At the MACE-MPA-0+D3(BJ) (machine-learned potential) level, ScAlO₃ (space group No. 155) shows an elastic constant C44 of 94.56 GPa, a Poisson's ratio ν_H in the Hill approximation of 0.281, a polycrystalline longitudinal elastic wave velocity v_l of 9.201 km/s, a transverse wave speed c_T in a polycrystalline solid of 5.078 km/s and an elastic Debye temperature θ_D of 778.7 K. In the lab, ScAlO3 (Pnma) shows a longitudinal speed of sound of 9.25 km/s (polycrystal, bulk density 4.15 g/cm3). In the lab, ScAlO3 (perovskite, Pnma) shows a transverse speed of sound of 5.72 km/s (isotropic aggregate value).